Benchmark for CaC2-III (C2/m)

Density: experiment: 2.17 g/cm³ (III, X-ray density) | calculated: GGA-PBEsol 2.26 g/cm³; r2SCANh 2.2 g/cm³; HSE 2.187 g/cm³; r²SCAN 2.2 g/cm³; r2SCAN+rVV10 2.22 g/cm³